DFT results

Calculations on cubic MgRuCoSi (F4̄3m) with DFT-PBEsol yield a density of states within about 0.4 eV of the Fermi level of 0.674 states/eV per atom.